Simulation summary

Task: estimate the CCSD(T)//ωB97X-D3(BJ) result for the gas-phase ligand-exchange reaction VCl4 + SiH2I2 → VCl3I + SiH2ClI (remark: not checked against measurements).
Answer: reaction enthalpy at 298 K -16.7 kJ/mol

Task: estimate the PBE0-D3(BJ)//ωB97X-D3(BJ) result for Al(CH3)2Cl + Si2Cl6 → Al(SiCl3)(CH3)2 + SiCl4 (silylation, gas phase) (remark: not checked against measurements).
Answer: reaction enthalpy at 298 K 67.6 kJ/mol

Q: What does PW6B95-D3(BJ)//ωB97X-D3(BJ) give for the gas-phase abstraction SiH(N(CH3)2)3 + Cl → Si(N(CH3)2)3 + HCl?
A: The reaction enthalpy at 298 K is -41.9 kJ/mol.

Task: estimate the CCSD(T)//ωB97X-D3(BJ) result for the gas-phase ligand-exchange reaction PtCl2(CO)2 + GeH4 → PtHCl(CO)2 + GeH3Cl (remark: not checked against measurements).
Answer: reaction enthalpy at 298 K -41.8 kJ/mol

Task: estimate the CCSD(T)//ωB97X-D3(BJ) result for the gas-phase protolysis BCl3 + CH3SH → BCl2SCH3 + HCl.
Answer: reaction enthalpy at 298 K -6.9 kJ/mol

Q: What does r²SCAN-D4//ωB97X-D3(BJ) give for the gas-phase ligand-exchange reaction SiHCl2CH3 + Al(CH3)3 → SiCl2(CH3)2 + AlH(CH3)2 (remark: not checked against measurements)?
A: The reaction enthalpy at 298 K is -13.3 kJ/mol.

Q: What does r²SCAN-D4//ωB97X-D3(BJ) give for the homogeneous gas reaction in which W(CO)5 oxidatively adds CH3OH to afford WH(CH3O)(CO)5 (remark: the same calculation in ωB97M-V missed its lab check on transition metals' reaction enthalpies; the path may end in a higher isomer of the product)?
A: The reaction enthalpy at 298 K is -19.1 kJ/mol.

Q: What does ωB97M-V//ωB97X-D3(BJ) give for the homogeneous gas reaction in which Mo(C6H6)(CO)2 oxidatively adds CH3CH2I to afford Mo(C2H5)(C6H6)I(CO)2 (remark: this method missed its lab check on transition metals' reaction enthalpies; the path may end in a higher isomer of the product)?
A: The reaction enthalpy at 298 K is -151.9 kJ/mol, the Gibbs energy of reaction at 100 °C and 1 bar is -82.7 kJ/mol, the Gibbs energy of reaction at 200 °C and 1 bar is -63.9 kJ/mol, the Gibbs energy of reaction at 300 °C and 1 bar is -45.4 kJ/mol and the Gibbs energy of reaction at 400 °C and 1 bar is -27.0 kJ/mol.

Task: estimate the ωB97M-V//ωB97X-D3(BJ) result for the gas-phase reaction MoH2Cp2 + Si(NH2)4 → MoH(NHSi(NH2)3)Cp2 + H2 (second reactant: a molecular model of an amino group; surface modeled: silicon nitride) (remark: not checked against measurements).
Answer: reaction enthalpy at 298 K 57.6 kJ/mol, Gibbs energy of reaction at 100 °C and 1 bar 74.8 kJ/mol, Gibbs energy of reaction at 200 °C and 1 bar 79.9 kJ/mol, Gibbs energy of reaction at 300 °C and 1 bar 84.8 kJ/mol and Gibbs energy of reaction at 400 °C and 1 bar 89.6 kJ/mol

Q: What does PW6B95-D3(BJ)//ωB97X-D3(BJ) give for the gas-phase ligand-exchange reaction ZrF4 + SiH2Cl2 → ZrHF3 + SiHCl2F (remark: not checked against measurements)?
A: The reaction enthalpy at 298 K is 77.0 kJ/mol.

Q: What does PW6B95-D3(BJ)//ωB97X-D3(BJ) give for the vapor-phase reaction CpMo(CO)2(allyl) + SiH(CH3)3 ⟶ CpMo(CO)2H + Si(CH2CHCH2)(CH3)3 (remark: not checked against measurements)?
A: The reaction enthalpy at 298 K is 143.3 kJ/mol.

Q: What does CCSD(T)//ωB97X-D3(BJ) give for the protolytic elimination of CH4 from SiCl(CH3)3 + PH3 to form CH3SiCl(CH3)PH2 in the gas phase?
A: The reaction enthalpy at 298 K is -14.1 kJ/mol.

Q: What does r²SCAN-D4//ωB97X-D3(BJ) give for the vapor-phase silylation Ir(acac)(1,5-cod) + SiHCl3 → Ir(SiCl3)(1,5-cod) + Hacac (Hacac: acetylacetone (enol), acac: acetylacetonate, cod: 1,5-cyclooctadiene) (remark: not checked against measurements; an atom bridges the metal and another atom in the product)?
A: The reaction enthalpy at 298 K is 93.3 kJ/mol.

Task: estimate the PW6B95-D3(BJ)//ωB97X-D3(BJ) result for the gas-phase ligand exchange AlH(C2H5)2 + BH3 → AlH2(C2H5) + BH2CH2CH3 (remark: not checked against measurements).
Answer: reaction enthalpy at 298 K -22.2 kJ/mol

Q: What does PW6B95-D3(BJ)//ωB97X-D3(BJ) give for the gas-phase abstraction Rh(Me-amd)(CO)2 + Br → Rh(CH3NC(CH2)NCH3)(CO)2 + HBr (Me-amd: N,N'-dimethylacetamidinate) (remark: the same calculation in ωB97M-V missed its lab check on transition metals' reaction enthalpies)?
A: The reaction enthalpy at 298 K is 34.8 kJ/mol.

Task: estimate the PBE0-D3(BJ)//ωB97X-D3(BJ) result for the gas-phase ligand exchange Ni(tmeda)Cl2 + SiH2I2 → Ni(tmeda)ClI + SiH2ClI (tmeda: tetramethylethylenediamine) (remark: not checked against measurements).
Answer: reaction enthalpy at 298 K -28.8 kJ/mol

Task: estimate the PBE0-D3(BJ)//ωB97X-D3(BJ) result for the gas-phase ligand-exchange reaction WO2Cl2 + In(CH3)3 → WO2(CH3)Cl + In(CH3)2Cl (remark: not checked against measurements).
Answer: reaction enthalpy at 298 K -45.7 kJ/mol

Q: What does ωB97M-V//ωB97X-D3(BJ) give for the gas-phase ligand-exchange reaction SiHCl(CH3)2 + SiH4 → SiH2ClCH3 + SiH3CH3 (remark: not checked against measurements)?
A: The reaction enthalpy at 298 K is 12.3 kJ/mol, the Gibbs energy of reaction at 100 °C and 1 bar is 7.1 kJ/mol, the Gibbs energy of reaction at 200 °C and 1 bar is 5.8 kJ/mol, the Gibbs energy of reaction at 300 °C and 1 bar is 4.5 kJ/mol and the Gibbs energy of reaction at 400 °C and 1 bar is 3.2 kJ/mol.

Task: estimate the PBE0-D3(BJ)//ωB97X-D3(BJ) result for the gas-phase ligand-exchange reaction In(C2H5)2(CH3) + Zn(C2H5)2 → In(C2H5)3 + Zn(C2H5)(CH3) (remark: not checked against measurements).
Answer: reaction enthalpy at 298 K -4.2 kJ/mol

Q: What does PBE0-D3(BJ)//ωB97X-D3(BJ) give for the gas-phase oxidative addition Rh(hfac)(CO)2 + CH4 → RhH(hfac)(CH3)(CO)2 (hfac: hexafluoroacetylacetonate) (remark: the same calculation in ωB97M-V missed its lab check on transition metals' reaction enthalpies)?
A: The reaction enthalpy at 298 K is 105.0 kJ/mol.

Q: What does PW6B95-D3(BJ)//ωB97X-D3(BJ) give for the gas-phase oxidative addition Ru(cod)(CO)2 + CH3CH2I → Ru(C2H5)(cod)I(CO)2 (cod: 1,5-cyclooctadiene) (remark: the same calculation in ωB97M-V missed its lab check on transition metals' reaction enthalpies)?
A: The reaction enthalpy at 298 K is -136.5 kJ/mol.

Q: What does PW6B95-D3(BJ)//ωB97X-D3(BJ) give for the protolytic elimination of HBr from ScBr2F + HF to form ScBrF2 in the gas phase (remark: the same calculation in ωB97M-V missed its lab check on transition metals' reaction enthalpies)?
A: The reaction enthalpy at 298 K is -16.4 kJ/mol.

Task: estimate the PW6B95-D3(BJ)//ωB97X-D3(BJ) result for the gas-phase ligand exchange InF3 + Si(CH3)3(N(CH3)2) → In(N(CH3)2)F2 + SiF(CH3)3 (remark: not checked against measurements).
Answer: reaction enthalpy at 298 K -70.8 kJ/mol

Q: What does r²SCAN-D4//ωB97X-D3(BJ) give for the gas-phase ligand exchange Ti(CH3)2Cp2 + AlH3 → TiH(CH3)2Cp + AlH2Cp (remark: not checked against measurements)?
A: The reaction enthalpy at 298 K is 80.0 kJ/mol.